DFT results

LaAuIn5 (space group P4/mmm), Pb_{In} (12-fold site), on 1 of 20 sublattice sites | SG4 | density of states within about 0.4 eV of the Fermi level 0.465 states/eV per atom
KNa2AsS4 (space group I-42m), neutral V_{As}, periodic cell with 32 atoms | r2SCAN | mean outward shift of the defect site's first shell of neighbours -0.732 Å | largest shift of a host atom 1.103 Å
Ba2CuP2O8 (space group C2/m), (001) face, t_film = 19.8 Å | PBEsol (remark: not the ground state) | surface energy 0.33 J/m2
BeZnTe2 (space group Cm), (010) face, t_film = 10.3 Å | WC | ionization energy 5.26 eV